[r2SCAN meta-GGA] nickel silicide Ni2Si3 [P63/mmc, no. 194], interstitial S (S_i): change in the cell's net magnetic moment due to a single sulfur interstitial = 0.00 μ_B
[r2SCAN meta-GGA] calcium gadolinium oxide Ca2GdO3 [P-3m1, no. 164], interstitial S (S_i): change in the cell's net magnetic moment due to a single sulfur interstitial = 0.27 μ_B
[r2SCAN meta-GGA] yttrium silicide Y4Si3 [I-43d, no. 220], interstitial S (S_i): change in the cell's net magnetic moment due to a single sulfur interstitial = 0.00 μ_B
[r2SCAN meta-GGA] La2AgIn8 [P4/mmm], interstitial S: change in the cell's net magnetic moment due to a single sulfur interstitial = 0.00 μ_B
[r2SCAN meta-GGA] titanium gallium carbide Ti3GaC [Cmcm, no. 63], interstitial S (S_i): change in the cell's net magnetic moment due to a single sulfur interstitial = 0.00 μ_B
[r2SCAN meta-GGA] hafnium tantalum nitride HfTa2N [P4/nmm, no. 129], interstitial S (S_i): change in the cell's net magnetic moment due to a single sulfur interstitial = 0.00 μ_B
[r2SCAN meta-GGA] TiV3C [Pnma], interstitial S: change in the cell's net magnetic moment due to a single sulfur interstitial = 0.00 μ_B
[r2SCAN meta-GGA] C1 Hf5 N4 [R-3m, no. 166], interstitial S (S_i): change in the cell's net magnetic moment due to a single sulfur interstitial = 0.00 μ_B
[r2SCAN meta-GGA] cubic NiP2 [Pa-3, no. 205], interstitial S (S_i): change in the cell's net magnetic moment due to a single sulfur interstitial = 0.00 μ_B
[r2SCAN meta-GGA] ZrTa2C [Cmmm], interstitial S: change in the cell's net magnetic moment due to a single sulfur interstitial = 0.00 μ_B
[r2SCAN meta-GGA] hafnium molybdenum carbide Hf2MoC3 [P-3m1, no. 164], interstitial S (S_i): change in the cell's net magnetic moment due to a single sulfur interstitial = 0.00 μ_B
[r2SCAN meta-GGA] YTa2N4 [Cmcm], interstitial S: change in the cell's net magnetic moment due to a single sulfur interstitial = 0.00 μ_B
[r2SCAN meta-GGA] Hf5 N1 Si3 [P63/mcm, no. 193], interstitial S (S_i): change in the cell's net magnetic moment due to a single sulfur interstitial = 0.00 μ_B
[r2SCAN meta-GGA] uranium zirconium carbide UZrC2 [R-3m, no. 166], interstitial S (S_i): change in the cell's net magnetic moment due to a single sulfur interstitial = 0.98 μ_B
[r2SCAN meta-GGA] Ti3SiN2 [P63/mmc], interstitial S: change in the cell's net magnetic moment due to a single sulfur interstitial = 0.00 μ_B